Calculated properties

DFT-r2SCAN gives Ho2CuS2O14Te2 (P-1) an elastic tensor component C45 of 6.4 GPa, an elastic tensor component C46 of -3.3 GPa and an elastic tensor component C56 of 2.4 GPa. DFT-r2SCAN gives Sn4Pt3MnSr2 (P-4m2) a ρ × λ (worst axis) of 48.7 ×10⁻¹⁶ Ω m² and a spin polarization P of the electric current of 16 %. DFT-r2SCAN predicts that GeO2 (Ama2) has a hole effective mass along the a axis of 9.9 m_0, a hole effective mass along the b axis of 13 m_0 and an effective hole mass along the crystallographic c axis of 16 m_0. r2SCAN+rVV10 predicts that Th2CeCa3P6 (C2/m) has an electron density-of-states effective mass of 9.8 m_0, an effective DOS Nc (T = 300 K) of 7.7e+20 per cm³, an energy separation between the two lowest conduction bands of 0.00 eV, a mh of 0.95 m_0, a valence band DOS mass of 1.4 m_0 and a NV (300 K) of 4.3e+19 per cm³. DFT-r2SCAN gives Al3IrZr3Si2 (P-62m) a spectral reflectance R(λ) at 450 nm of 49 %, a spectral reflectance R(λ) at 550 nm of 50 %, a spectral reflectance R(λ) at 633 nm of 57 % and a spectral reflectance R(λ) at 650 nm of 56 %. r2SCAN shifted to the HSE06 gap gives VCu2KSe4 (Ama2) an index of refraction for a-polarized light (589 nm) of 3.24, a n (E ∥ b, λ = 589 nm) of 3.28 and a refractive index n in the crystallographic c direction at λ = 589 nm of 3.33. DFT-r2SCAN gives La2RuPt3Ga4 (P-4m2) a plasma energy of 3.81 eV, a root-mean-square Fermi velocity of 4.70 ×10⁵ m/s, a resistivity–mean free path product (ρλ) of 17.1 ×10⁻¹⁶ Ω m², a lowest plasma frequency ωp of 2.78 eV, an ωp,max of 4.23 eV and a resistivity scaling figure of merit ρλ for the best axis of 13.7 ×10⁻¹⁶ Ω m². r2SCAN+rVV10 shifted to the HSE06 gap predicts that lithium tetraiodogallate (P21/c) has a zero-frequency electronic refractive index of 2.07, an electronic dielectric constant of 4.28, a 589 nm refractive index of 2.15, a long-wavelength birefringence of 0.054, a birefringence Δn at 589 nm of 0.063 and an Abbe coefficient of 17. DFT-r2SCAN predicts that Sn3CuIr4La2 (P-4m2) has a width of the energy range where the principal components of Re ε differ in sign of 0.00 eV and a mean interband ε″ (800–2500 nm) of 33. DFT-r2SCAN gives AlRu3Sc4 (P4/mmm) a shortest Sc–Ru distance of 2.76 Å and a shortest Sc–Al distance of 2.86 Å. r2SCAN+U gives OsNiSr2O6 (R-3) a net magnetic moment μ of 0.40 μB per atom. r2SCAN+rVV10 gives AuAgSe4 (P21/m) a density of states at the Fermi level of 0.010 per eV per atom. DFT-HSE06 gives ordered K1.5Na0.5CuH3 (P-3m1) a calculated Eg (direct) of 2.74 eV and a calculated Eg^SOC of 2.61 eV. r2SCAN+rVV10 gives C15H14O2S (P-1) a number of 3p electrons per sulfur atom in filled states of 3.8 and a band center ε_3p − E_VBM of occupied S states of -3.71 eV. DFT-r2SCAN gives Ir3Rh2 (I4/mmm) a density of states at the Fermi level of 1.09 per eV per atom. DFT-r2SCAN predicts that PtIrRuV (Pmmm) has a shortest Ir–Pt distance of 2.68 Å and a shortest V–Ru distance of 2.68 Å. DFT-r2SCAN predicts that ZnVTi (P21/m) has a Ti 3d PDOS at EF (states/eV/Ti atom) of 0.64, a V 3d PDOS at EF (states/eV/V atom) of 0.49 and a Zn 3d PDOS at EF (states/eV/Zn atom) of 0.011. DFT-HSE06 gives ScSnTe3 (P21/m) a calculated bandgap of 0.00 eV. DFT-HSE06 predicts that FeK3S3 (P21/c) has a calculated Eg (direct) of 2.89 eV. r2SCAN+rVV10 shifted to the HSE06 gap predicts that CsHoGeSe3 (P21/m) (remark: 4f levels left out) has a calculated absorption onset relative to the band gap of 0.15 eV, an E_onset (direct absorption, α = 10/μm) of 2.31 eV, an absorption coefficient at 589 nm from direct transitions of 2.3 per μm and a theoretical maximum power conversion efficiency of a 0.5 μm thick solar cell from direct absorption of 25.1 %. r2SCAN+U gives TiZr3F15 (C2/c) an effective hole mass along the crystallographic c axis of 11 m_0. DFT-r2SCAN gives RhPd2S2 (Ibam) a mean Pd Bader volume of 15.8 Å^3, a mean Rh Bader volume of 14.0 Å^3 and a mean S Bader volume of 15.9 Å^3. DFT-r2SCAN predicts that YSc2Sn (P4/mmm) has a saturation magnetization of 0.30 T and an electron spin polarisation at εF of 50 %. r2SCAN+rVV10 gives C17H16O3S (P-1) a hole effective mass along the a axis of 1.6 m_0 and an effective hole mass along the crystallographic c axis of 32 m_0. r2SCAN+U predicts that KNa2UBr6 (R3) has a saturation magnetization of 0.10 T. DFT-r2SCAN gives DyLi3Sb2 (P-3m1) a CIELAB lightness L* of 71, an a* of 2, a b* of 3 and a CIELAB chroma C* of 4. DFT-r2SCAN gives GaCo2La6 (Immm) a spectral reflectance R(λ) at 450 nm of 59 %, a spectral reflectance R(λ) at 550 nm of 59 %, a spectral reflectance R(λ) at 633 nm of 60 % and a spectral reflectance R(λ) at 650 nm of 61 %. DFT-r2SCAN predicts that IrLuSi (Pnma) has a formation enthalpy of -1.18 eV per atom. DFT-r2SCAN gives CmAlH6 (R-3m) a zz component of the Al electric-field-gradient tensor in its principal axis system of -1.88 ×10²¹ V/m², a η of the EFG at Al of 0.00, an absolute value of the nuclear quadrupole coupling constant of aluminum of 6.68 MHz, a highest Al NQR frequency of 2.00 MHz, a zz component of the H electric-field-gradient tensor in its principal axis system of 0.70 ×10²¹ V/m² and a η of the EFG at H of 0.71. DFT-r2SCAN gives InRuSc4 (C2/c) a shortest Sc–Ru distance of 2.60 Å and a shortest Sc–In distance of 3.01 Å. DFT-HSE06 gives InCrO2 (R-3m) a calculated bandgap of 0.00 eV. DFT-r2SCAN predicts that Cr4SnGeC2 (P-6m2) has a plasma energy of 3.47 eV, a root-mean-square Fermi velocity of 3.52 ×10⁵ m/s, a resistivity–mean free path product (ρλ) of 16.6 ×10⁻¹⁶ Ω m², a lowest plasma frequency ωp of 1.31 eV, an ωp,max of 4.15 eV and a resistivity scaling figure of merit ρλ for the best axis of 11.6 ×10⁻¹⁶ Ω m².